| crystal | case | functional | remark | result |
|---|---|---|---|---|
| α-cristobalite SiO2(101) with 4.9 single silanols per nm² | Mg atom (in C7H9MgO3; bonded to C, and to 3 O of the surface) of the adsorbed product of the step O-Mg(EtCp)* + O3 → O-Mg(EtCpO3)* (earlier: Mg(EtCp)2 binds at O-H and loses EtCp as EtCpH), coverage 0.61 per nm² | PBEsol ΔSCF on r2SCAN+rVV10 geometries | its lab check passed, but had no case like this; its calibration, in a metal, may not carry over; the product may have lower forms | core-level Mg 2p3/2 binding energy (from the vacuum level of the adsorbate-free surface, calibrated to one measured line) 55.92 eV |
| bare MgO(100) | surface Mg atom (bonded to 5 O; 2.2 Å below the adsorbate-free surface's top heavy atom) beside reacted NF3 (split into FN (on Mg and O) and 2 × F (on Mg)), coverage 0.71 per nm² | HSE06 ΔSCF on r2SCAN+rVV10 geometries | its lab check passed, but had no case like this; its calibration, in a metal, may not carry over; other products may be lower | core-level Mg 2p3/2 binding energy (from the vacuum level of the adsorbate-free surface, calibrated to one measured line) 53.67 eV |
| adsorbate-free Mo (110) facet | Mg atom (bonded to 4 C, and to 3 Mo of the surface) of intact adsorbed MgCp2, areal coverage of 0.89 per square nanometer | PBEsol ΔSCF on r2SCAN+rVV10 geometries | its lab check passed, but had no case like this; partly dissociated, with a bond stretched by over 18%; its calibration, in a metal, may not carry over | core-level Mg 2p3/2 binding energy (from the Fermi level, calibrated to one measured line) 49.71 eV |